DFT results

r²SCAN predicts that an O atom (neighbours Ga at 1.86 Å (which has 3 O), Ga at 1.90 Å (4 O), In at 2.10 Å (5 O); 2.29 Å from the defect) at an O vacancy (charge +1; the missing O was bonded to 1 In, 1 Ga and 1 Zn; nearest metals Ga at 1.7 Å, Zn at 2.0 Å, In at 2.5 Å, Ga at 3.1 Å and In at 3.4 Å) in amorphous In-Ga-Zn oxide (In:Ga:Zn = 1:3:2) (remark: not checked against measurements; a learned potential made the glass; this form is never the stable one in HSE06) has a ¹⁷O isotropic hfcc of -65.3 MHz, a smallest-magnitude ¹⁷O A-tensor principal component of -56.2 MHz, a principal value of A(¹⁷O) with the second-largest magnitude of -56.7 MHz and a ¹⁷O hyperfine tensor eigenvalue of greatest magnitude of -83.1 MHz.
r²SCAN gives Si substituting for Ni at the metastable form of the coincidence interface of Si-terminated NiSi2(111) with O-terminated α-quartz SiO2(0001) (substituting on the most open Ni site, one antisite atom per 0.88 nm², matched at 7:4 surface cells, rotated by 19.1°, SiO2 strained by 2.4% and 2.4%) (remark: not checked against measurements; an idealized interface, with no sites tried inside the SiO2; the partner has distorted; the clean interface may be only metastable) a bulk-to-segregation-site energy difference for the solute, substitutional in bulk NiSi2 as reference (negative = exothermic segregation) of -2.88 eV.
r2SCAN on r2SCAN+rVV10 geometries gives a surface Hf atom (bonded to 6 O, and to Br of the adsorbate; 1.9 Å below the adsorbate-free surface's top heavy atom) beside the adsorbed product of the step O-HfBr3* + H2O → O-HfBr2(OH)* + HBr (earlier: HfBr4 binds at O-H and loses Br as HBr) on hydroxylated monoclinic HfO2(-111) surface (2.3 terminal OH/nm², 2.3 bridging OH/nm²) (surface coverage 0.76 nm⁻²) (remark: the product may have lower forms) a ground-state q_Bader(Hf) of 2.62 e and a Bader charge of Hf with the core hole (hole charge included) of 2.74 e.
rev-vdW-DF2//r2SCAN+rVV10 predicts that SiH4 on an initially clean (10-10) surface of AlN (coverage 1.08 per nm², reacted: split into SiH3 (on N) and H (on Al), 1 Si-H bond opened) (remark: not checked against measurements; other products may be lower) has a reactive adsorption energy from the gas (negative if exothermic) of -2.37 eV.